{"compound": "EuGe2-type CaSi2", "space_group": "#164", "method": "DFT-LDA", "density of states within about 0.2 eV of the Fermi energy [states/eV per atom]": 0.198, "mean Fermi velocity ⟨v_F⟩ [10⁵ m/s]": 6.400}
{"compound": "AlGaSc2N4", "space_group": "#6", "method": "GGA-PBE", "B_0 [GPa]": 150}
{"compound": "W4S5Te3", "space_group": "Pm", "system": "neutral S-on-W antisite (site 2 of 4), 24-atom cell, from the pure elements", "method": "DFT-LDA", "remark": "doubtful: it includes the strain energy of another functional's geometry", "E_f [eV]": 4.7}
{"compound": "WVS2Se2", "space_group": "P-6m2", "system": "neutral Se vacancy, 24-atom cell", "method": "PBE+D3(BJ)", "mean outward relaxation of the nearest neighbours around the defect [Å]": -0.077, "greatest distance moved by any host atom [Å]": 0.101}
{"compound": "Al2CuNi", "space_group": "#123", "method": "r²SCAN", "ΔE_f [eV atom⁻¹]": -0.5}
{"compound": "Al2CS(11-20) surface", "space_group": "#156", "system": "d_slab = 8.6 Å", "method": "HSE06@PBE", "IP [eV]": 5.2}
{"compound": "CsCl-type AuLu(110) surface", "system": "d_slab = 14.8 Å", "method": "WC", "E_vac − E_F [eV]": 3.6}
{"compound": "RuNiSi4", "space_group": "#123", "method": "GGA-PBE", "remark": "doubtful: the cell and its end members may not have kept one structure", "mixing energy relative to NiSi2 and RuSi2 in the Fm-3m structure [meV/atom]": -54.81}
{"compound": "VTiI6", "space_group": "#162", "system": "neutral H(i), supercell size: 24 atoms", "method": "PBE+D3(BJ)", "greatest distance moved by any host atom [Å]": 0.234}
{"compound": "Sn8AuPd(010) surface", "space_group": "#21", "system": "d_slab = 17.7 Å", "method": "GGA-PBE", "density of states within about 0.2 eV of the Fermi energy [states/eV per atom]": 0.463}
{"compound": "InAs", "space_group": "#156", "system": "neutral As(In), supercell size: 36 atoms", "method": "DFT-LDA", "remark": "doubtful", "total magnetic moment per cell [μB]": 0.224, "largest on-site spin moment [μB]": 0.038}
{"compound": "NiFe4", "system": "thin film exposing the (001) face, ~7 Å thick, outermost Fe replaced by W", "method": "r²SCAN", "remark": "doubtful", "E_vac − E_F [eV]": 4.8}
{"compound": "AlGaNP(11-20) surface", "space_group": "#156", "system": "d_slab = 7.0 Å", "method": "GGA-PBEsol", "surface energy γ [J m-2]": 0.5}
{"compound": "Si2CGe(100) surface", "space_group": "#31", "system": "d_slab = 8.5 Å", "method": "GGA-PBEsol", "surface energy γ [J m-2]": 1.2}
{"compound": "C40 TaSi2", "space_group": "P6422", "system": "(0001) surface, 6.6 Å film", "method": "r2SCAN+rVV10", "density of states within about 0.2 eV of the Fermi energy [states/eV per atom]": 0.763}
{"compound": "Zn3SeTe2", "space_group": "#156", "method": "GGA-PBEsol", "remark": "without LO-TO splitting", "top zone-centre optical mode [cm-1]": 217}
{"compound": "SiGe5", "space_group": "P21", "method": "PET-OMat-S (machine-learned potential)", "average volume per atom [Å^3/atom]": 21}
{"compound": "YF3", "space_group": "#221", "system": "Sn(Y), 1 out of 8", "method": "vdW-DF2", "remark": "doubtful: it includes the strain energy of another functional's geometry", "substitution energy [eV]": 8.8}
{"compound": "AlScO3", "space_group": "#167", "method": "SevenNet-l3i5 (machine-learned potential)", "ΔE_f [eV atom⁻¹]": -3.2}
{"compound": "B20 NiSi(001) surface", "space_group": "#198", "system": "d_slab = 6.7 Å", "method": "GGA-PBEsol", "surface energy γ [J m-2]": 1.1}
{"compound": "PbCdMg2F8", "space_group": "#139", "method": "DFT-LDA", "remark": "doubtful", "effective mass of electrons [mₑ]": 2.02}
{"compound": "MoWO4", "space_group": "#8", "system": "2D sheet, 2-layer slab", "method": "r²SCAN", "IP [eV]": 6.7}
{"compound": "Te-I(0001) surface", "system": "d_slab = 7.9 Å", "method": "r²SCAN", "surface energy γ [J m-2]": 0.6}
{"compound": "CdHg4Te5", "space_group": "R3m", "method": "GGA-PBEsol", "average volume per atom [Å^3/atom]": 35}
{"compound": "SrHfBi4Sb2", "space_group": "P-4m2", "method": "GGA-PBEsol", "volumetric mass density [g/cm3]": 9.893, "mean nearest-neighbor separation [Å]": 3.246, "unit cell dimension a [Å]": 5.210, "c [Å]": 8.321, "average distance from Bi to its 8 nearest neighbors [Å]": 3.337, "average distance from Sb to its 8 nearest neighbors [Å]": 3.342}
{"compound": "In5GaAs2P4", "space_group": "Pm", "method": "DFT-LDA", "mixing energy relative to In5GaP6 and In5GaAs6 in the Pm structure [meV/atom]": 8.293}
{"compound": "CoVB2", "space_group": "#119", "method": "r²SCAN", "average volume per atom [Å^3/atom]": 8}
{"compound": "fluorite-type CuAl2", "space_group": "#225", "system": "neutral V(Cu), supercell size: 24 atoms", "method": "GGA-PBEsol", "mean outward relaxation of the nearest neighbours around the defect [Å]": -0.029, "greatest distance moved by any host atom [Å]": 0.029}
{"compound": "Al2V3TiC2", "space_group": "#156", "system": "Ge(Al) (next to 6 Al and 6 V), 1 out of 8", "method": "r²SCAN", "density of states within about 0.4 eV of the Fermi energy [states/eV per atom]": 0.511}
{"compound": "jacutingaite (HgPt2Se3)", "system": "neutral V(Pt) (6-fold site), 36-atom cell, μ_i = μ_i(pure element)", "method": "DFT-LDA", "E_f [eV]": 1.1}
{"compound": "NbRu2Al", "space_group": "P4/mmm", "method": "GGA-PBE", "remark": "without LO-TO splitting", "top zone-centre optical mode [cm-1]": 360}
{"compound": "SnHfS2Se2", "system": "2D sheet", "method": "HSE", "remark": "doubtful: the step to a band edge, which was taken from another method's bands, may not hold here", "calculated band-gap energy [eV]": 0.0}